DFT results

With DFT (r2SCAN), we obtain for C replacing O, plus added H, near the interface of an amorphous HfO2 layer on amorphous InGaZn4O7 (distance from interface 1 into the amorphous HfO2: 0.2 Å) (remark: one site in one model; one charge is only metastable; the glass itself may hold the carrier; the passivant doesn't stay bonded at the defect; includes a wider rearrangement of the stack; the same calculation in HSE06 missed its lab check) a thermodynamic transition level ε(+5/+1) relative to the valence band maximum of amorphous InGaZn4O7 of 1.98 eV, a thermodynamic transition level ε(+4/+3) relative to the valence band maximum of amorphous InGaZn4O7 of 1.40 eV, a thermodynamic transition level ε(+3/+2) relative to the valence band maximum of amorphous InGaZn4O7 of 2.05 eV and a thermodynamic transition level ε(+2/+1) relative to the valence band maximum of amorphous InGaZn4O7 of 1.55 eV. With HISS, we obtain for substitutional Sn on an Zn site near the amorphous Al2O3/amorphous InGaZn4O7 interface (4-coordinated site (all O) in amorphous InGaZn4O7, 2.7 Å away from interface 2) (remark: one site in one model; a metastable level in HSE06; not converged with the cell's size; the same calculation in HSE06 missed its lab check) a thermodynamic transition level ε(+1/0) relative to the valence band maximum of amorphous InGaZn4O7 of 2.02 eV.